DFT results

crystal & space group & method & maximum on-site magnetic moment [Bohr magnetons] & μ_0M_s [T] & magnetic energy difference ΔE = E_other − E_FM (lowest-energy other order) [meV per magnetic atom] \\
\hline
Ba1 Fe2 La1 O5 & P4/mmm & r2SCAN & 3.65 & 0.00 & -92 \\